First-principles data

r2SCAN ΔSCF run on GaN, titanium in an interstitial position, charge +4, atom: Ti with 6 N at 1.82 to 2.68 Å and 6 Ga at 2.52 to 2.72 Å, part of the defect (remark: such values missed their lab check, which had only other elements; less sure, as charge may have moved towards the hole) finished: core-level Ti 2p binding-energy shift (relative to Ti on Ga's site at charge +1) = 1.37 eV, final-state (screening) part of the Ti 2p shift (relative to Ti on Ga's site at charge +1) = -0.41 eV
r2SCAN ΔSCF run on baddeleyite-type HfO₂, titanium substitutional on hafnium next to a fluorine substitutional on oxygen, charge +1, on the O site with 3 Hf at 2.04 to 2.14 Å, atom: Ti with 6 O at 1.89 to 2.27 Å and 1 F at 2.14 Å, part of the defect (remark: such values missed their lab check, which had only other elements) finished: core-level Ti 2p binding-energy shift (relative to Ti on Hf's site at charge 0) = 0.39 eV, initial-state part of the Ti 2p shift (relative to Ti on Hf's site at charge 0) = 0.38 eV, final-state (screening) part of the Ti 2p shift (relative to Ti on Hf's site at charge 0) = 0.01 eV